Calculated properties

When P-on-In substitution close to the interface of a pseudomorphic In₀.₅Ga₀.₅As layer on InP(001) (depth 6.8 Å in InP from interface 1, 4 P nearest neighbours) is calculated with HSE (remark: one site in one model; this method missed its lab check), the P-31 Fermi contact hyperfine constant A_iso of the most spin-polarized atom, charge state +1 is 795.4 MHz.